Simulation summary

Crystal & Symmetry & Case & Theory & Remark & Result \\
\hline
rhombohedral LaAlO3 & R-3c & N on O's site next to Si on Al's site, in its lowest form at each charge & hybrid DFT (HSE06) & rough, as the host's stress is far from linear; it may have changed its form; not checked against measurements & formation enthalpy change of the defect in charge state +4 with -2% equibiaxial strain in the (001) plane, Fermi energy at the valence-band edge 696 meV; strain-induced shift in formation energy for the lowest-energy defect orientation, uniaxial stress along [100], +1% strain, q = +4, E_F = E_VBM -7 meV \\
4H-SiC & P63mc & complex formed by a C self-interstitial and a Mg-for-Si substitution, ground-state structure at each charge state q & hybrid DFT (HSE06) & it may have changed its form; not checked against measurements & strain-induced shift in formation energy under -2% in-plane biaxial strain on (001), charge state q = 0 690 meV \\
monoclinic HfO2 & P21/c & complex formed by a W-for-Hf substitution and a Sr-for-Hf substitution, ground-state structure at each charge state q & hybrid DFT (HSE06) & the supercell may bias an open shell's anisotropy; it may have changed its form; not checked against measurements & formation enthalpy change of the defect in charge state -1 with -2% equibiaxial strain in the (001) plane, Fermi energy at the valence-band edge 354 meV \\
corundum (Al2O3) & - & complex formed by a Hf-for-Al substitution and a Ge-for-Al substitution, ground-state structure at each charge state q & hybrid DFT (HSE06) & the supercell may bias an open shell's anisotropy; a charge isn't stable at this strain; not checked against measurements & formation enthalpy change of the defect in charge state -1 with -2% equibiaxial strain in the (001) plane, Fermi energy at the valence-band edge 1551 meV \\
α-quartz SiO2 & P3221 & Au-for-Si substitution, ground-state structure at each charge state q & hybrid DFT (HSE06) & depends on the cell's size; it may have changed its form; not checked against measurements & formation enthalpy change of the defect in charge state -1 with -2% equibiaxial strain in the (001) plane, Fermi energy at the valence-band edge 229 meV \\